DFT results

According to MS2, monoclinic IrNi$_{3}$Si$_{4}$ (space group No. 6) has a density of states within about 0.2 eV of the Fermi energy of 0.261 states/eV per atom.

At the r2SCAN meta-GGA level, palladium shows a density of states within about 0.2 eV of the Fermi energy of 2.045 states/eV per atom and a Fermi velocity averaged over the Fermi surface of 2.923 10⁵ m/s.

At the optB88-vdW level, Ag (space group Fm-3m) shows a density of states within about 0.2 eV of the Fermi energy of 0.267 states/eV per atom, a Fermi velocity averaged over the Fermi surface of 14.37 10⁵ m/s, a VRH shear modulus G of 29.72 GPa, an isotropic Young's modulus in the Voigt–Reuss–Hill (VRH) scheme of 81.41 GPa, an elastic constant C$_{11}$ of 122.1 GPa and an elastic constant C$_{12}$ of 94.75 GPa. Experiment gives Ag (Fm-3m) a shear modulus of 30.3 GPa (293 K, isotropic aggregate), a Young's modulus of 76 GPa (fcc, annealed), a C11 of 130.5 GPa (A1, single crystal, 77 K, adiabatic) and a C12 of 93 GPa (single crystal, 300 K).

According to DFT-LDA, orthorhombic ZrTiN (space group No. 65) (+1% uniaxial deformation along [010]) has a density of states within about 0.2 eV of the Fermi energy of 0.574 states/eV per atom.